Calculated properties

Task: estimate the RPA, on RPBE's structures result for a (001) slab of Ir<sub>4</sub>TiHfSc<sub>2</sub> in Pmm2, no. 25.
Answer: E<sub>ads</sub>^RPA(CO) -1.75 eV

Q: What does an optimally tuned hybrid (PBE-based, with a spin-orbit correction) give for BiLiNa<sub>2</sub>O<sub>4</sub> in P4<sub>2</sub>/mnm, no. 136?
A: The calculated E<sub>g</sub>,dir − E<sub>g</sub>,fund (OT hybrid functional) is 0.17 eV.

Q: What does r2SCAN+rVV10 give for Zn<sub>2</sub>Cd<sub>3</sub>HgTe<sub>2</sub>Se<sub>4</sub> in P-4m2, no. 115?
A: The ΔE<sub>f</sub> is -0.60 eV atom⁻¹.

Task: estimate the DFT (r2SCAN) result for magnesium selenide in P6<sub>3</sub>/mmc, no. 194.
Answer: hydrogenic donor ionization energy E<sub>D</sub> 42.5 meV, a<sub>B</sub>* of a hydrogen-like donor 13.8 Å and ε<sub>static</sub> (point-charge screening) 12.4

Task: estimate the r2SCAN+rVV10 result for a (110) slab of RaB<sub>6</sub> in Pm-3m, no. 221.
Answer: surface energy per unit area 2.39 J/m²

Task: estimate the r2SCAN+U result for K<sub>2</sub>VO<sub>8</sub>P<sub>2</sub> in P2<sub>1</sub>2<sub>1</sub>2<sub>1</sub>, no. 19 (remark: the magnetic order is undecided).
Answer: maximum local moment m<sub>max</sub> 0.71 μ_B, magnetisation μ<sub>0M</sub> 0.06 T and energy advantage of parallel spin alignment over the best alternative arrangement 0.0 meV per magnetic atom

Q: What does DFT (r2SCAN) give for ThSr<sub>2</sub>O<sub>4</sub> in Pbam, no. 55?
A: The net magnetic moment μ is 0.00 Bohr magnetons per atom.

Task: estimate the r2SCAN+rVV10 result for a neutral S monovacancy (VS) in Bi<sub>2</sub>Ca<sub>6</sub>S<sub>9</sub> in P-3m1, no. 164 (S-rich chemical potentials).
Answer: defect formation enthalpy ΔH<sub>f</sub> 1.96 eV

Q: What does DFT (r2SCAN) give for Rh<sub>3</sub>ZrGe<sub>2</sub> in P6<sub>3</sub>/mmc, no. 194?
A: The average vacancy-set energy is 1.48 eV.

Task: estimate the hybrid DFT (HSE06) result for In<sub>4</sub>Bi<sub>2</sub>S<sub>9</sub> in P2<sub>1</sub>/m, no. 11.
Answer: calculated smallest direct gap 2.55 eV and calculated E<sub>gap</sub> with SO coupling 2.17 eV

Task: estimate the DFT (r2SCAN) result for Co<sub>8</sub>Mn<sub>3</sub>BaGe<sub>3</sub>As<sub>2</sub> in P4/mmm, no. 123.
Answer: theoretical density 7.96 g/cm³, decomposition energy ΔE<sub>d</sub> (compound minus competing phases) 15 meV atom⁻¹, cohesive energy per atom 4.30 eV atom⁻¹ and electronic DOS g(E<sub>F</sub>) 0.42 per eV per atom

Q: What does a learned potential (on structures that it relaxed and DFT didn't) give for ilmenite-type MnGeO3 in R-3 (ion: Cu, by: interstitial, directions: 1)?
A: The copper interstitial migration energy along the most favorable pathway (machine-learning potential) is 1.61 eV.